First-principles data

- 3C-SiC (space group F-43m), +1.5% biaxial strain parallel to (001): PBEsol ρ 3.155 g/cm3, average nearest-neighbor distance 1.900 angstrom, shortest center-to-vertex distance in the Si coordination polyhedron 1.900 angstrom, longest center-to-vertex distance in the Si coordination polyhedron 1.900 angstrom, out-of-plane strain ε⊥ for the (001) orientation -1.077 %; vs experimental value: unstrained SiC (3C, F-43m): density 3.21 g/cm³